Q: What does r2SCAN+rVV10 give for the (111) face of CH2ClF (Freon 31) (space group P2_1)?
A: The surface energy per unit area is 0.16 J m-2.

Q: What does r2SCAN+rVV10 give for BiScTe (001) (space group P4/nmm)?
A: The surface energy per unit area is 0.51 J m-2.

Task: estimate the r2SCAN meta-GGA result for Ba3Gd4O9 (10-17) (space group R32).
Answer: surface energy per unit area 0.95 J m-2

Q: What does DFT (PBEsol) give for the (112) surface of CaAu2 (space group Imma)?
A: The surface energy per unit area is 0.88 J m-2.

Task: estimate the r2SCAN meta-GGA result for the (201) surface of NaCa2Lu2AsS4 (space group C2/m).
Answer: surface energy per unit area 0.67 J m-2

Task: estimate the r2SCAN+rVV10 result for AgInTe4Y2 (11-20) (space group R3m).
Answer: surface energy per unit area 0.61 J m-2

Task: estimate the r2SCAN meta-GGA result for Al2NY6 (110) (space group Fm-3m) (remark: perhaps lowered by a distortion).
Answer: surface energy per unit area 1.20 J m-2

Task: estimate the r2SCAN+rVV10 result for AsS3Tl3 (110) (space group P2_13).
Answer: surface energy per unit area 0.33 J m-2

Q: What does r2SCAN meta-GGA give for the (116) surface of HfZrAl6 (space group I4/mmm)?
A: The surface energy per unit area is 1.68 J m-2.

Task: estimate the r2SCAN+rVV10 result for Ge4SiTe5 (10-14) (space group R3m).
Answer: surface energy per unit area 0.49 J m-2

Task: estimate the r2SCAN meta-GGA result for Al3Pd5 (010) (space group Pbam).
Answer: surface energy per unit area 1.76 J m-2

Q: What does r2SCAN+rVV10 give for the (001) surface of Tl2PdAs4Se8 (space group P-1)?
A: The surface energy per unit area is 0.18 J m-2.